DFT results

rVV10 predicts that S5SeZr3 (#146) has a cell volume per atom of 23.6 Å³ per atom.
r²SCAN+D3(BJ) predicts that HfSn2S6 (R-3) (remark: without LO-TO splitting) has a highest Γ-point phonon frequency of 331 cm-1.
r2SCAN meta-GGA gives Mg2LaZnP3 (P63/mmc) a me* of 0.46 m_e.
DFT (PBEsol) gives AlTa2W (#225) a cell volume per atom of 16.5 Å³ per atom.